First-principles data

Task: estimate the r2SCAN+rVV10 result for a surface O atom (bonded to Zn and Ga, and to Al of the adsorbate; 0.6 Å below the adsorbate-free surface's top heavy atom) beside the adsorbed product of the step O-AlMe(OiPr)* + H2O → O-Al(OH)(OiPr)* + CH4 (earlier: AlMe2(OiPr) monomer binds at O-H and loses Me as CH4) on a-InGaZnO<sub>4</sub> with OH coverage of 6.9 nm⁻² (at a coverage of 0.86/nm²) (remark: one small patch, and a learned potential made the glass; the surface is metastable, as it has a lower form; the product may have lower forms).
Answer: bond length O-Zn 1.88 Å, bond length O-Ga 1.97 Å and bond length O-Al (to the adsorbate) 1.75 Å